Compound & Space group & Case & Functional & Result & experiment \\
\hline
HfK2Cl2I4 & #12 & under uniaxial strain of -1.2% in the [001] direction & r²SCAN & a 12.97 Å; cell length b 8.205 Å; c 8.033 Å; density 4.107 g/cm³; avg. NN distance r_NN 2.798 Å; shortest center-to-vertex distance in the Cl coordination polyhedron 2.427 Å & - \\
TiNbSi2As2 & P4mm & - & r²SCAN & a 3.482 Å; c 7.884 Å; density 6.024 g/cm³; avg. NN distance r_NN 2.598 Å & - \\
BaAl2O4 (barium monoaluminate) & #40 & (001) biaxial strain, ε = +2% & r²SCAN & a 8.984 Å; cell length b 9.307 Å; c 5.090 Å; density 3.985 g/cm³; avg. NN distance r_NN 1.910 Å; shortest center-to-vertex distance in the O coordination polyhedron 1.757 Å & unstrained BaAl2O4 (P63): density = 3.99 g/cm³ \\
tI16-B2CO & - & pressurized to 2.5 GPa & r²SCAN & a 3.696 Å; c 7.451 Å; density 3.238 g/cm³; avg. NN distance r_NN 1.584 Å; shortest center-to-vertex distance in the O coordination polyhedron 1.650 Å; largest O–ligand distance in the first coordination shell 1.650 Å & - \\